## a-In–Ga–Zn–O with cation ratio In:Ga:Zn = 1:1:2, O atom (neighbours Ga at 1.82 Å (which has 4 O), In at 2.09 Å (5 O), In at 2.13 Å (5 O); 2.74 Å from the defect) at an O vacancy (charge +2; the missing O was bonded to 1 In and 2 Ga; nearest metals In at 2.2 Å, Ga at 3.0 Å, Ga at 3.0 Å, Zn at 3.1 Å and Ga at 3.4 Å)
DFT (r2SCAN) results
remark: such values missed their lab check; a learned potential made the glass
oxygen-17 quadrupolar coupling C_Q: 5.07 MHz
η (EFG): 0.49